First-principles data

crystal; space group; system; theory; perpendicular strain ε_⊥ along the (0001) normal [%]
HfTiS4; P-3m1; -1% biaxial strain in the (0001) plane; PBE+D3(BJ); 0.356
ZrVTa2Ti2C6; P3m1; -3% biaxial strain in the (0001) plane; DFT (PBEsol); 1.961
LiAlS2 (lithium aluminum disulfide); P3m1, No. 156; -1.5% biaxial strain parallel to (0001); DFT (PBEsol); 1.163
HfZrSe4; P-3m1; +1.5% biaxial strain in the (0001) plane; PBE+D3(BJ); -0.609
TaMoS2Se2; P-6m2, No. 187; -2% biaxial strain parallel to (0001); PBE+D3(BJ); 0.586
La2Ru6SiGe3; P-6m2, No. 187; -2.4% biaxial strain parallel to (0001); DFT (PBEsol); 2.020
V2WMoS8; P-6m2, No. 187; -0.75% biaxial strain parallel to (0001); rev-vdW-DF2; 0.325
breithauptite (nickel antimonide); -; +1% biaxial strain parallel to (0001); r2SCAN meta-GGA; -0.842
BaSrTi2O6 (BST50); R3m, No. 160; -3% biaxial strain parallel to (0001); DFT (PBE); 1.323
VSnS4; P3m1, No. 156; -1.5% biaxial strain parallel to (0001); PBE+D3(BJ); 0.916
VMoN2; P-6m2, No. 187; -1.5% biaxial strain parallel to (0001); DFT (PBEsol); 0.809
BaCa2F6; P-3m1; -1.6% biaxial strain in the (0001) plane; DFT (PBEsol); 1.482
InGaZnO4 (IGZO); R3m, No. 160; +0.75% biaxial strain parallel to (0001); DFT (PBE); -0.710
GaAl4PAs4; R3m; +2% biaxial strain in the (0001) plane; DFT (PBE); -0.916
AgCrSeTe; R3m, No. 160; +1.5% biaxial strain parallel to (0001); DFT (PBEsol); -1.102
Ti3Al (trititanium aluminide); P6_3/mmc, No. 194; -1.5% biaxial strain parallel to (0001); DFT (PBEsol); 0.862
Ga2TeSe; R3m; -0.75% biaxial strain in the (0001) plane; PBE+D3(BJ); 0.543
InGaAl2O6; R3, No. 146; +1% biaxial strain parallel to (0001); DFT (PBE); -0.646
CaZrO3 (calcium zirconate); P3m1, No. 156; +2% biaxial strain parallel to (0001); DFT-LDA; -2.337
LiNbS3; R3c, No. 161; -3% biaxial strain parallel to (0001); r2SCAN meta-GGA; 2.309
Hf2W2AlC3; P-3m1, No. 164; +1.5% biaxial strain parallel to (0001); r2SCAN meta-GGA; -1.002
ScGaN2; R-3m, No. 166; +1% biaxial strain parallel to (0001); DFT (PBEsol); -0.480
Ni2AsBi; P-6m2, No. 187; +0.75% biaxial strain parallel to (0001); DFT (PBEsol); -1.087
Ge2SbGaTe5; P3m1, No. 156; -0.8% biaxial strain parallel to (0001); rev-vdW-DF2; 0.900